Calculations on the pre-reactive complex for the protonolysis reaction Al(CH3)2Cl + CH3OH → Al(CH3O)(CH3)Cl + CH4 in the gas phase (calculated as a singlet) with ωB97X-D3(BJ) yield a d(H–C) for the bond formed by the reaction of 3.05 Å and a H-C Mayer bond order (bond formed by the reaction) of 0.00.
Calculations on a Ga atom (bonded to 4 O at 1.84 to 1.88 Å) in InGaZnO4 in a low-density amorphous state at 5.53 g/cm³ (defect-free, melt-quenched sample 6) with DFT-r2SCAN (remark: such values missed their lab check; a learned potential made the glass) yield a C_Q(⁷¹Ga) of -13.5 MHz and an EFG asymmetry parameter η of 0.88.
With r2SCAN+rVV10, we obtain for one Mo atom on free-standing monolayer GaSe with one Se vacancy in the upper face (at the transition state for passing through) (remark: the top is a crossing of two electronic states) a z − z_mid, with z_mid the mid-plane of the sheet of -3.65 Å, a net Bader charge of Mo of 0.73 e, a d_min(Mo–Se) of 2.51 Å, a d_min(Mo–Ga) of 2.57 Å and an energy penalty for distorting the sheet of 1.38 eV.
With DD-RSH-CAM, we obtain for Na_{i} in MgO (Fm-3m, #225) (remark: this charge state isn't settled) a shortest Na–O separation, defect charge +1 of 1.95 Å and a shortest Na–O separation, defect charge 0 of 1.96 Å.
With DFT-r2SCAN, we obtain for CoSi2 (Fm-3m, #225) (C1 (fluorite) structure, hydrostatic pressure held at 8 GPa, pulled along [100] with the remaining stresses relaxed to that hydrostatic state, stress and strain zeroed after pressurization) (remark: run without spin, though a magnetic state lies lower at the highest stress; past the first instability in r2SCAN) a lateral strain ε_lat parallel to [010] at 15% axial extension of -5.0 %, a lateral strain ε_lat parallel to [010] at 17.5% axial extension of -5.6 %, a lateral strain ε_lat parallel to [010] at 20% axial extension of -6.2 %, a lateral strain ε_lat parallel to [010] at 22.5% axial extension of -6.8 %, a lateral strain ε_lat parallel to [010] at 25% axial extension of -7.2 % and a lateral strain ε_lat parallel to [010] at 27.5% axial extension of -7.6 %.
With r2SCAN+rVV10, we obtain for the etch step (*Ge)2(*GeH)GeH + CF2(g) → (*Ge)2GeH-CF2-*GeH (CF2 inserting into the Ge-Ge dimer bond) on hydrogen-passivated Ge(100)-2×1 surface with one hydrogen atom on each dimer atom (1.28 nm² surface cell) a Ge-C distance at the transition state (a bond that the reaction forms, shorter of two) of 2.14 Å, a Ge-C distance at the transition state (a bond that the reaction forms, longer of two) of 2.84 Å and a scissile Ge–Ge bond length in the transition-state geometry of 2.87 Å.
Calculations on the gas-phase ligand exchange RhCl(PF3)2 + AlH3 → RhH(PF3)2 + AlH2Cl with r2SCAN-D4//ωB97X-D3(BJ) (remark: not checked against measurements) yield a ΔHr(T = 298 K) of -59.6 kJ mol⁻¹.
With rev-vdW-DF2, we obtain for CH3CH2CH2CH(ads) → CH3CH2CH2C(ads) + H(ads) on Si-terminated NbSi2(10-12) (remark: this method missed its lab check) an intrinsic activation energy of the surface step, from the adsorbed reactant of 0.49 eV.
Calculations on the gas-phase ion-pair formation e⁻ + Au(PMe3) → Au⁻ + PMe3⁺ + e⁻ with B2GP-PLYP-D3(BJ)//ωB97X-D3(BJ) (remark: not checked against measurements) yield an Eth (thermochemical, 0 K) of 7.02 eV.
With ωB97X-D3(BJ), we obtain for gaseous InBr3(C2H4) (name: tribromo(ethylene)indium) a Hirshfeld charge on In of 0.49 e, a Hirshfeld charge per Br atom of -0.22 e and a Hirshfeld group charge of the ethene (C2H4) moiety of 0.17 e.
Calculations on a surface Ru atom (bonded to 6 Al and 4 Ru, and to Cl of the adsorbate; 0.1 Å above the adsorbate-free surface's top heavy atom; one of 3 alike) beside reacted GeCl4 (split into ClGe (on Ru) and 3 × Cl (on Al and Ru)) on bare RuAl(110) (coverage 1.00 per nm²) with RPBE ΔSCF on r2SCAN+rVV10 geometries (remark: its lab check passed, but had no case like this; its calibration, in a metal, may not carry over; other products may be lower) yield a Ru 3d5/2 core-level binding energy relative to EF (calibrated against one experimental peak) of 278.72 eV.
Calculations on O substituting for one Mo atom at a depth of 0.6 Å in Si-terminated Mo3Si(110) (O shifts off the site during geometry optimization) with rev-vdW-DF2 (remark: metastable, as the impurity lies lower away from the site) yield a h_O above the clean-surface top atomic plane of -0.11 Å, a deviation of the oxygen atom from the regular lattice position of 1.53 Å, an O–Si NN distance of 1.72 Å, an O–Mo NN distance of 2.06 Å, a net Bader charge of O of -1.33 e and a maximum host-atom displacement of 0.42 Å.
Calculations on the reaction Al(N(CH3)2)(C2H5)2* → Al(N(CH3)2)(C2H5)* + C2H5* on Al-terminated Al3Ta(110) with rev-vdW-DF2 (remark: this method missed its lab check; no saddle was found on the path) yield a ΔE_max of the proposed path vs. adsorbed reactant of 0.15 eV and a highest energy on the proposed pathway, relative to the vapor-phase reactant of -1.96 eV.
Calculations on the reaction butanal → C4H7O* + H* (by C-H scission) on bare W(110) (1.13 nm² cell) with RPBE//r2SCAN+rVV10 (remark: r2SCAN+rVV10 missed its lab check on barriers) yield a reaction barrier from the adsorbed state of 0.49 eV and a saddle-point energy relative to the isolated reactants of -0.57 eV.
Calculations on the reaction O-H* + Hf(MeCp)2Me2 → O-Hf(MeCp)2Me* + CH4 (Hf(MeCp)2Me2 = dimethylbis(methylcyclopentadienyl)hafnium) at a full inhibitor layer of bis(dimethylamino)dimethylsilane (bound by SiMe2(NMe2)2 + H* → SiC4H12N* + C2H7N; 2.1 per nm²) on non-crystalline SiO2 with 4.1 surface OH groups per square nanometer (at a gas pressure of 10 Pa, in a 1.45 nm² simulation cell) with transition-state theory on rev-vdW-DF2//r2SCAN+rVV10 (remark: not checked against measurements; one patch of a glass that a learned potential made; the slab has a lower form; with estimated vibrations) yield an activation energy of the reaction from the adsorbed state, from the local Arrhenius slope at 250 °C of 1.69 eV, a base-10 logarithm of the unimolecular rate constant from the adsorbed state in s⁻¹ at 250 °C of -4.9, a log10 of the reverse rate constant in s⁻¹ at 250 °C of -5.2 and a lg of the reactive collision probability at the surface at 250 °C of -16.4.
With PBE0-D3(BJ)//ωB97X-D3(BJ), we obtain for the electron-attachment-induced cleavage of vapor-phase RuHCl3 into neutral RuHCl2 and the atomic chlorine anion (remark: not checked against measurements; a ground state's spin is unsure) an Eth (thermochemical, 0 K) of -1.10 eV.
With transition-state theory on r2SCAN-D4//ωB97M-V, we obtain for the gas-phase reaction Mo(NtBu)2(NMe2)2 + SiH4 → Mo(NtBu)2H(NMe2) + SiH3(NMe2) (remark: not checked against measurements; a lower saddle may have been missed) a log10 of the effective first-order rate constant in s⁻¹ for 100 Pa of coreactant at 200 °C of -3.8, a log10 of the effective first-order rate constant in s⁻¹ for 100 Pa of coreactant at 300 °C of -2.9 and a log10 of the effective first-order rate constant in s⁻¹ for 100 Pa of coreactant at 400 °C of -2.3.
With PBEsol on HSE06 geometries, we obtain for the H_{i}–F_{i} complex in c-In2O3 (charge +1, spin 1/2, about C1 symmetry, nucleus: H with 1 O at 0.98 Å, part of the defect, 7.44 Å from the atom with the most spin) (remark: the defect's images may have set the spin's place) an isotropic ¹H HFCC a_iso of -0.03 MHz, a T(¹H) (A∥ = A_iso + 2T) of 0.39 MHz and a N↑ − N↓ in the atom's Voronoi cell of 0.000 electrons.
Calculations on MoO(OH)Cl2 surface species on an MoSi2(112) slab (tetragonal, Si-terminated) with RPBE//rev-vdW-DF2 (remark: the same calculation in rev-vdW-DF2 missed its lab check) yield a ΔE_form (ref. Mo(s), HCl(g), H2O(g), H2(g)) of -2.30 eV.
Calculations on Cl migration by the vacancy mechanism in zinc-blende ZnS (F-43m) (path: the lowest for long-range travel, on S's site, paired with a vacancy of S, charge +1) with DFT-PBEsol (remark: a rival form or path lies close; not checked against measurements) yield a pressure derivative of the migration barrier, dE_m/dP of 30.7 Å^3, a dE_m/dε for in-plane biaxial strain, (001) plane (ε > 0 in tension, min. over orientations) of -146 meV/%, a maximum ∂Em/∂ε_biax over orientations, (001) plane, tensile strain positive of -79 meV/%, a lowest (signed) strain coefficient of the migration energy among orientations, under uniaxial tension along [110] of -125 meV/% and an upper limit over orientations of the slope of hopping barrier versus tensile strain, uniaxial loading along [110] of -24 meV/%.
Calculations on the reaction O-H* + MoO2Cl2 → O-MoO2Cl* + HCl at a full inhibitor layer of butylphosphonic acid (bound by BuPO3H2 + OH* → PC4H10O3* + H2O; 3.4 per nm²), less one molecule per cell, on non-crystalline TiO2 with 4.1 surface OH groups per square nanometer (1.46 nm² supercell) with r2SCAN+rVV10 (remark: an unconfirmed saddle; one patch of a glass that a learned potential made; the reference layer relaxed to a lower form) yield a QTAIM charge of the reacting H atom at the transition state of 0.46 e, a QTAIM charge of the reacting Mo atom at the transition state of 2.56 e and a QTAIM charge of the reacting Cl atom at the transition state of -0.49 e.
With r2SCAN+rVV10//rev-vdW-DF2, we obtain for an acetylacetonate (acac) adlayer on Al/Ni-terminated NiAl(110) (1.64 nm² cell, acac: acetylacetonate) (remark: not checked against measurements) an E_f/adsorbate (mean) at 0.6 per nm², gas references CH4, H2O and H2 of 4.47 eV, an E_f/adsorbate (mean) at 1.2 per nm², gas references CH4, H2O and H2 of 4.58 eV, an E_f/adsorbate (mean) at 1.8 per nm², gas references CH4, H2O and H2 of 4.57 eV, an E_f/adsorbate (mean) at 2.4 per nm², gas references CH4, H2O and H2 of 4.58 eV, an E_f/adsorbate (mean) at 3.0 per nm², gas references CH4, H2O and H2 of 4.69 eV and an E_f/adsorbate (mean) at 3.7 per nm², gas references CH4, H2O and H2 of 4.96 eV.
Calculations on the N_{O}–C_{Al} complex in corundum (Al2O3) (charge -1, spin 1/2, about C1 symmetry, nucleus: Al with 6 O at 1.75 to 2.13 Å, 3.12 Å from the atom with the most spin) with DFT-HSE06 (remark: this charge is never the stable one; the isotropic part lacks core polarization) yield a smallest-magnitude principal value of the ²⁷Al hyperfine tensor of 17.0 MHz, an aluminum-27 A-tensor principal value ranked second by magnitude of 17.3 MHz and an aluminum-27 A-tensor principal value with the largest magnitude of 21.5 MHz.
With transition-state theory on RPBE with r2SCAN+rVV10's prefactor, we obtain for an adsorbed Pt monomer at a type-B step (triangular microfacet) on Cu(111) (remark: the same calculation in r2SCAN+rVV10 missed its lab check on barriers; the adatom is metastable, as it's lower once it enters or rearranges the surface; the prefactor is assumed, and may be tenfold off; only a scale, as the barrier is under 3 kT) a frequency per pathway of exchange descent at the step edge at 25 °C of 3.8e+11 s⁻¹, a frequency per pathway of exchange descent at the step edge at 100 °C of 4.8e+11 s⁻¹, a frequency per pathway of exchange descent at the step edge at 250 °C of 6.3e+11 s⁻¹ and a frequency per pathway of exchange descent at the step edge at 400 °C of 7.4e+11 s⁻¹.